{"formula": "WTc4Si3", "sg": "I4/mcm", "xc": "r2SCAN meta-GGA", "density [g/cm³]": 10.13, "energy above competing phases [meV/atom]": 46, "cohesive energy [eV/atom]": 6.25, "states at Fermi level [per eV per atom]": 0.79}
{"formula": "Li17Mg5Pd7Ge7Te4", "sg": "R3m", "xc": "r²SCAN+rVV10", "density [g/cm³]": 4.96, "energy above competing phases [meV/atom]": 34, "cohesive energy [eV/atom]": 3.35, "states at Fermi level [per eV per atom]": 0.20}
{"formula": "ScSbO4", "sg": "P2/c", "xc": "r2SCAN meta-GGA", "density [g/cm³]": 5.48, "energy above competing phases [meV/atom]": -87, "cohesive energy [eV/atom]": 5.55}
{"formula": "CdZnIn4Sn2As8", "sg": "P-42m", "xc": "rev-vdW-DF2", "density [g/cm³]": 5.44, "energy above competing phases [meV/atom]": 6}
{"formula": "KU2S6", "sg": "R32", "xc": "r2SCAN meta-GGA", "density [g/cm³]": 4.48, "energy above competing phases [meV/atom]": 173, "cohesive energy [eV/atom]": 4.65, "states at Fermi level [per eV per atom]": 0.00}
{"formula": "RuTeSe", "sg": "Pca21", "xc": "optB86b-vdW", "density [g/cm³]": 8.52, "energy above competing phases [meV/atom]": 16}
{"formula": "BeIn2GeN4", "sg": "I-4", "xc": "r²SCAN+rVV10", "density [g/cm³]": 6.39, "energy above competing phases [meV/atom]": 71, "cohesive energy [eV/atom]": 4.47}
{"formula": "In3SeS3", "sg": "R3m", "xc": "r²SCAN+rVV10", "density [g/cm³]": 5.37, "energy above competing phases [meV/atom]": 50, "cohesive energy [eV/atom]": 3.53, "states at Fermi level [per eV per atom]": 0.14}